First-principles data

We ran DFT (PBEsol) on the band of the symmetric Si-C stretch of CH3 bonded to Ru and Si (one mode per cell) at the reacting site before the step SiMe3* → SiMe2* + Me* (earlier: SiMe3(NMe2) dissociates at its bond to NMe2) on bare Ru(0001) (1.0 nm² cell) (remark: not checked against measurements) and found that its infrared intensity (per cell, field normal to the surface) is 0.8 km/mol. When a slab of hexagonal wurtzite Ga0.67Sc0.33N(0001) in contact on both sides with the B-terminated surface of short-circuited TiB2(0001) electrodes (8 cation planes thick, ordered alloy with zigzag chains of the rarer cation, AlB2-type TiB2 strained to fit the film, single domain) is calculated with r2SCAN+rVV10 (remark: the same calculation in HSE06 missed its lab check; the electrode is strained by up to 5.3%; an electrode reconstructed; an interface reacted), the electron barrier (interface that the polarization points away from) is 1.68 eV, the electron barrier (interface that the polarization points toward) is 2.62 eV, the hole barrier (interface that the polarization points away from) is 1.79 eV and the hole barrier (interface that the polarization points toward) is 0.85 eV. We ran r2SCAN with a full core hole on an O atom (of a hydroxyl; neighbours Zn at 1.96 Å (which has 4 O), In at 2.21 Å (6 O), In at 2.39 Å (6 O); H at 1.009 Å; 1.01 Å from the defect) at interstitial H (charge +1; as a hydroxyl; nearest metals Zn at 2.4 Å, In at 2.6 Å, In at 2.7 Å, In at 2.8 Å and Zn at 2.8 Å) in amorphous InZnO_x (In/Zn = 5/1) (remark: such values missed their lab check; a learned potential made the glass) and found that its shift of the onset of the O K-edge absorption (relative to the same atom without the defect) is 2.24 eV and its shift of the centroid of the O K-edge absorption (relative to the same atom without the defect) is 1.28 eV. When a Mn-for-In substitution (Mn_In) in bixbyite In2O3 (Ia-3) (on the In site with 6 O neighbours at a mean 2.18 Å, net spin 3 μB at charge +1 and 4 μB at charge 0, in a metastable form at charge 0) is calculated with DD-r2SCAN, the mass-weighted displacement ΔQ between the charge states (+1/0) is 2.59 amu^½ Å and the largest displacement of an atom between the charge states (+1/0) is 0.30 Å.